Simulation summary

Formula, Space group, System, Theory, Remark, Result
subsurface interstitial F under the Al(111) surface, -, "2.0 F atoms/nm², most stable site 2.15 to 4.3 Å deep", RPBE on rescaled rev-vdW-DF2 geometries, the same calculation in rev-vdW-DF2 missed its lab check on pure metals, "absorption energy (F taken from gaseous HF minus ½ H2, negative if exothermic) 0.70 eV"
wurtzite AlN with Si replacing Al at the 180° domain wall on (10-10), -, "-2% in-plane (0001) biaxial strain, zigzag inversion domain wall IDB*, charge +1, wall coverage of one defect per 92 Å², sideways motion with the wall held flat", PBEsol on r²SCAN+rVV10 geometries, not checked against measurements, barrier for the same area of wall without the defect 3.561 eV
the reaction SiH2* → SiH* + H* on Si-terminated C49-TiSi2(021) (axes a < c < b), -, -, rev-vdW-DF2, not checked against measurements, reaction energy (each species adsorbed separately) -0.49 eV
low-density a-InGaZnO4 (ρ = 4.75 g/cm³), -, "O atom (bonded to 1 In, 1 Ga and 1 Zn; 3.17 Å from the defect) at an O vacancy (charge 0; the missing O was bonded to 3 In and 1 Ga; nearest metals In at 1.6 Å, In at 2.2 Å, In at 2.5 Å, Ga at 2.6 Å and Zn at 3.4 Å)", HSE06 on r²SCAN geometries, such values missed their lab check; a learned potential made the glass, quadrupole coupling C_Q of ¹⁷O 6.27 MHz
an intermediate of the gas-phase silylation Ir(acac)(CO)2 + SiH4 → Ir(SiH3)(CO)2 + Hacac, -, "singlet, whose only reacting bonds are the old Ir-O and the new Ir-Si; Hacac: acetylacetone (enol), acac: acetylacetonate", ωB97X-D3(BJ), -, H-O distance (bond that the reaction forms) 2.56 Å; H-O Mayer bond order (bond that the reaction forms) 0.00
gaseous ZnHCl⁻, -, "doublet, anion of: chlorohydridozinc", ωB97X-D3(BJ), -, Hirshfeld charge on the Zn atom -0.19 e; Hirshfeld charge on the H atom -0.26 e; Hirshfeld charge on the Cl atom -0.55 e; Hirshfeld spin population on the Zn atom 0.80; Hirshfeld spin population on the H atom 0.12; Hirshfeld spin population on the Cl atom 0.07
single Mo adatom on Ta-substituted Co(0001) (Ta in 1/4 of the top layer), -, -, transition-state theory on r²SCAN+rVV10 with RPBE's prefactor, "not checked against measurements; the added element's arrangement is assumed; the prefactor is assumed, and may be tenfold off", rate per path of exchange with a surface atom (25 °C) 1.1e-11 s⁻¹; rate per path of exchange with a surface atom (100 °C) 6.6e-07 s⁻¹; rate per path of exchange with a surface atom (250 °C) 0.19 s⁻¹; rate per path of exchange with a surface atom (400 °C) 200 s⁻¹
HCHO adsorbed on a bare anatase TiO2(101) slab, -, "not dissociated, surface concentration 0.86E14 cm-2", r²SCAN+rVV10, -, net Bader charge on the adsorbate 0.11 e; vacuum level shift on adsorption -0.17 eV
amorphous indium-gallium oxide (1:5 In:Ga), -, "O atom (bonded to 2 In and 2 Ga; 2.47 Å from the defect) at an O vacancy holding two H (charge 0; as two H on metals; the missing O was bonded to 1 In and 3 Ga; nearest metals Ga at 2.1 Å, Ga at 2.1 Å, In at 2.3 Å, Ga at 2.8 Å and In at 3.5 Å)", r2SCAN, such values missed their lab check; a learned potential made the glass, quadrupole coupling C_Q of ¹⁷O -3.29 MHz; field-gradient asymmetry η 0.81
Mo(110) slab with a p(2×1) array of O adatoms in threefold-coordinated hollows (½ monolayer), -, "S atom (bonded to H and C, and to Mo of the surface; donating an H bond to O) of intact adsorbed MeSH, adsorbed at an areal density of 0.89/nm²", PBEsol ΔSCF on r²SCAN+rVV10 geometries, "not checked against measurements; at best metastable, as a reacted form is lower", "core-level S 2p3/2 binding-energy shift (relative to S bonded to H and C in gaseous MeSH, after adding the adsorbate-free surface's work function) -0.60 eV"
Si(100)-(2×1) with one NH2 and one H on each dimer (NH2 all on the same side of the row) and adsorbed N2H4, -, "not dissociated, surface concentration 0.85E14 cm-2", HSE06-D3//r²SCAN+rVV10, not checked against measurements, adsorption energy (negative if bound) -0.51 eV
the reaction CH2OH* → CH2* + OH* on Hf/N-terminated HfN(100), -, -, optB88-vdW//rev-vdW-DF2, the same calculation in rev-vdW-DF2 missed its lab check; the program warned about an electronic state, activation barrier from the adsorbed reactant 0.42 eV
gaseous GaClBr2⁺, -, "doublet, cation of: dibromochlorogallium", ωB97X-D3(BJ), -, Hirshfeld charge on the Ga atom 0.62 e; Hirshfeld charge on the Cl atom -0.01 e; Hirshfeld charge on each Br atom 0.20 e; Hirshfeld spin population on the Ga atom 0.01; Hirshfeld spin population on the Cl atom 0.00; Hirshfeld spin population on each Br atom 0.50
Al substituting for Si at the (112)[1-10] symmetric tilt grain boundary in C11b MoSi2, -, 4.89 solute atoms per nm², PBEsol + Landauer transport, "the same calculation in r2SCAN missed its lab check on pure metals' clean boundaries; may not be converged; sensitive to the cell, as the crystal has few channels", specific resistance added to the clean boundary's 33.6 fΩ m²; specific resistance 47.3 fΩ m²; mean electron reflection probability 87.2 %; Landauer conductance per area 0.01845 ×10¹⁵ S/m²
gas-phase dissociation HfCpF3⁺ → HfF3⁺ + Cp, -, -, ωB97M-V//ωB97X-D3(BJ), not checked against measurements, dissociation energy at 0 K 3.10 eV
bare rutile SnO2(110), -, "reaction Sn(tfac)2* + Htfac(g) → Sn(tfac)3* + H* (on O) (tfac = trifluoroacetylacetonate) at a top Sn atom (originally bonded to 5 O), 1.29 nm² cell", ωB97M-V//r²SCAN+rVV10, not checked against measurements; a state may be metastable; crowded by its periodic images; sensitive to the slab's thickness, reaction energy of the ligand's uptake -1.08 eV
W, Im-3m, "interstitial B (B_i) diffusion, highest saddle point along the three-dimensional migration path, B with 4 W in its first coordination shell", r2SCAN, -, Bader charge of B -0.92 e; Bader volume of B 8.5 Å³
interstitial F in the Σ9 (221)[1-10] symmetric tilt GB of CsCl-structure NiAl, -, 0.74 nm² per solute atom, r2SCAN, not checked against measurements, segregation energy from an interstitial site in bulk NiAl (negative if bound) (most stable site) -2.27 eV
amorphous indium-zinc oxide (1:2 In:Zn), -, "In atom (with a share of the trapped electrons; neighbours O at 2.09, 2.10, 2.17, 2.21 and 2.63 Å; nearest metal In at 2.96 Å; 2.31 Å from the defect) at an O vacancy holding one H (charge -1; as H on metal; the missing O was bonded to 4 In; nearest metals In at 1.9 Å, In at 2.2 Å, In at 2.3 Å, In at 2.7 Å and Zn at 2.9 Å)", LAK ΔSCF on r²SCAN geometries, "not checked against measurements; a learned potential made the glass; it may ionize in a larger cell; metals trap two of the electrons, and in HSE06 such forms are almost never as stable as charge +1; without the cell's charged background, about 0.2 eV higher per unit of positive charge", core-level In 3d binding-energy shift (relative to its element's mean in the defect-free film) -0.51 eV
pseudomorphic Re/Ta(100), -, -, rev-vdW-DF2, the same calculation in r2SCAN+rVV10 missed its lab check on wetting, "energy per atom to add monolayer 1 from the unstrained bulk metal (negative if it wets) 0.18 eV; energy per atom to add monolayer 2 from the unstrained bulk metal 0.38 eV; energy per atom to add monolayer 3 from the unstrained bulk metal 0.15 eV; change in surface energy from the first monolayer, against the bulk metal 0.27 J/m²; binding energy per atom of the first monolayer against free atoms (positive if bound) 7.90 eV; energy per atom to bury the first monolayer under the substrate's top layer -0.64 eV"
(0001) surface of LaF3, -, "reaction LaH3* → La vacancy + LaH3(g) at a top La atom (originally bonded to 9 F), lateral cell area of 1.33 nm²", ωB97M-V//r²SCAN+rVV10, not checked against measurements, desorption energy of the etch product 6.88 eV
amorphous HfO2 with 6.7×10¹⁴ OH/cm², -, "reaction [C4H10O3P]H* + HfI4 → [C4H10O3P]HfI3* + HI at a full inhibitor layer of butylphosphonic acid (bound by BuPO3H2 + OH* → PC4H10O3* + H2O; 3.3 per nm²), 1.19 nm² surface unit cell, gas-phase pressure of 10 Pa", transition-state theory on r²SCAN+rVV10, "not checked against measurements; from a constrained structure, not a true saddle; one patch of a glass that a learned potential made; the top may be a constrained point on the way into the layer; with estimated vibrations", Arrhenius activation energy of the reaction from the adsorbed state (250 °C) 0.27 eV; log10 of the prefactor of the reaction from the adsorbed state in s⁻¹ (250 °C) 12.1; log10 of the rate constant of the reaction from the adsorbed state in s⁻¹ (250 °C) 9.5; log10 of the reverse rate constant in s⁻¹ (250 °C) 7.0; log10 of the reaction probability per collision (250 °C) -3.5
low quartz (SiO2), -, "substitutional Re on the Si site, spin magnetic moments of 1 and 2 μB in charge states +2 and +1, respectively", DD-r²SCAN, such values missed their lab check, emission width at 0 K (electron capture at charge +2) 0.66 eV; emission width at 0 K (hole capture at charge +1) 0.65 eV
substitutional W at the Ta site 4.2 Å below the Si-terminated TaSi2(10-12) surface, -, -, RPBE on rescaled rev-vdW-DF2 geometries, the same calculation in rev-vdW-DF2 missed its lab check on pure metals, "substitution energy (W taken from solid W, Ta returned to solid Ta) 0.58 eV"
"one In interstitial in hydrogenated amorphous silicon carbide, a-SiC:H, at 42% H", -, "charge state 0, averaged over cells", r²SCAN+rVV10 on r²SCAN geometries, not checked against measurements; the glass is a bond-switching model; charge or spin leaves the guest in some cells, barrier to migrate 10 Å from its lowest site 1.92 eV
aqueous cleavage of the Sn-O bond of Sn(OH)3-OSn(OH)3 (a cluster model of SnO2) by oxalic acid, -, "3 additional explicit waters, etchant concentration 1 mol/L, via initial coordination of the entering group to the metal", ωB97M-V/SMD//B3LYP-D4, "this method missed its lab check; includes the metal's uptake of water; the metal may hold too few waters; forms with a further bridge, which can be much lower, were left out", electronic energy of the reactant complex relative to the separated reactants -125.7 kJ/mol; electronic energy of the first transition state relative to the separated reactants (Sn-O forms and H transfer) -113.4 kJ/mol; electronic energy of the first intermediate relative to the separated reactants (with the bond whole and a new group other than water on the metal) -159.6 kJ/mol; electronic energy of the second transition state relative to the separated reactants (H transfer) -143.6 kJ/mol; electronic energy of the second intermediate relative to the separated reactants (with the bond whole and a new group other than water on the metal) -158.0 kJ/mol; electronic energy of the third transition state relative to the separated reactants (Sn-O forms) -155.7 kJ/mol
ordered Ga0.125Al0.875N, Cm, "Si interstitial, ordered phase of the alloy", r²SCAN with HSE06 band edges, a lower state may be missing; the host's gap may be too narrow, transition level above valence band (0/-1) 4.24 eV; transition level below conduction band (0/-1) 0.99 eV; transition level above valence band (-1/-2) 4.57 eV; transition level below conduction band (-1/-2) 0.66 eV
amorphous In-Ga-Zn oxide (In:Ga:Zn = 1:3:6), -, O atom (of those within 4 Å) whose 1s level changes most at an O vacancy holding two H (charge 0), r2SCAN, such values missed their lab check; a learned potential made the glass; some sites include a lasting rearrangement of the glass, size of the quadrupole coupling C_Q of ¹⁷O (mean over 4 sites) 3.32 MHz; size of the quadrupole coupling C_Q of ¹⁷O (lowest of 4 sites) 2.48 MHz; size of the quadrupole coupling C_Q of ¹⁷O (highest of 4 sites) 4.43 MHz; scatter (1σ) of the size of the quadrupole coupling C_Q of ¹⁷O (over 4 sites) 0.83 MHz
gas-phase reaction AlMe2(OH) → AlMe2 + OH, -, -, ωB97M(2)//PBE0-D3(BJ), not checked against measurements, bond dissociation enthalpy at 298 K 550.2 kJ/mol
gas-phase ion-pair formation e⁻ + OMCTS → C7H21O4Si4⁺ (SMILES C[Si]1O[Si](C)(C)O[Si](C)(C)O[Si](C)(C)O1) + CH3⁻ + e⁻, -, parent molecule: octamethylcyclotetrasiloxane, ωB97M-V//ωB97X-D3(BJ), not checked against measurements, thermochemical threshold energy at 0 K 9.55 eV
α-Al2O3, R-3c, "interstitial Cu, charge +2, spin 1/2, about Ci symmetry, nucleus: Al with 6 O at 1.81 to 1.99 Å and 1 Cu at 2.25 Å, 2.25 Å from the atom with the most spin, mean of 2 alike", HSE06, -, quadrupole coupling eQVzz/h of ²⁷Al -1.68 MHz; field-gradient asymmetry η 0.03; net spin on the atom (in its Voronoi cell) -0.003 electrons; net s spin on the atom (in its PAW sphere) -0.001 electrons; net p spin on the atom (in its PAW sphere) -0.001 electrons; net d spin on the atom (in its PAW sphere) -0.001 electrons
gaseous Hf(NMe2)3(OH), -, name: tris(dimethylamido)(hydroxo)hafnium, ωB97M-V//ωB97X-D3(BJ), -, change in the cation's energy on relaxing from the neutral's geometry -0.76 eV